Calculated properties

an As vacancy near the interface of Al2O3 on cation-terminated In0.5Ga0.5As(001), 2.0 Å into the In0.5Ga0.5As from interface 1, the upper cation-terminated (001) face of In0.5Ga0.5As against Al2O3, at a site bonded to 2 Ga + 2 In; HISS (remark: one site in one model; a metastable level in HSE06; the same calculation in HSE06 missed its lab check); transition level above valence band of In0.5Ga0.5As (+3/+2) 0.36 eV